Calculated properties

Mg<sub>2</sub>BiBr [No. 166]
functional: PBEsol
density of states N(E) averaged over approximately E<sub>F</sub> ± 0.2 eV: 0.138 states/eV per atom

TiSn<sub>3</sub>S<sub>8</sub> [No. 6], (001) plane strained biaxially by +1.6%
functional: vdW-DF-cx
density of states N(E) averaged over approximately E<sub>F</sub> ± 0.4 eV: 0.143 states/eV per atom